Calculated properties

Q: What does PBEsol give for LaY2Cu (P4/mmm)?
A: The calculated band gap is 0.0 eV.

Q: What does PBEsol give for OSSb (#139) (-2% uniaxial strain parallel to [110])?
A: The average volume per atom is 17 Å³ per atom.

Q: What does PBEsol give for Cs2RbBr3 (P-3m1) (remark: doubtful)?
A: The hole eff. mass (directional harmonic avg.) is 1.377 m₀.

Task: estimate the HSE06 result for GaSc₂Ti (#123) (at the lattice parameters of Sc₂HfGa).
Answer: calculated band gap 0.0 eV

Task: estimate the PBEsol result for In2S (Cmcm).
Answer: E_f -0.3 eV/atom

Task: estimate the r²SCAN result for AuTi₂ (#140).
Answer: electronic DOS in a window of about ±0.2 eV centered on the Fermi energy 1.289 states/eV per atom, direction-averaged ω_p 3.179 eV, ab-plane unscreened plasma frequency 2.887 eV, c-axis unscreened plasma energy 3.693 eV, ρ_0λ averaged over transport directions 11.28 10⁻¹⁶ Ω m² and ρ_0λ within the basal plane 13.97 10⁻¹⁶ Ω m²

Q: What does r²SCAN give for eta-trimanganese dinitride (-1.5% (001) biaxial strain)?
A: The lattice parameter along the a axis is 2.917 Å, the crystallographic density D_x is 6.206 g/cm³, the mean NN distance is 1.990 Å, the distance from manganese to the closest atom in its first coordination shell is 1.941 Å and the longest Mn bond length in the first coordination shell is 2.109 Å.
As measured, unstrained Mn3N2 (tetragonal, I4/mmm) has a = 2.974, c = 12.126 Å.

Task: estimate the r²SCAN result for GaP₂ (#205) (at the lattice parameters of SiP₂).
Answer: bulk resistivity at room temperature 15 micro-ohm cm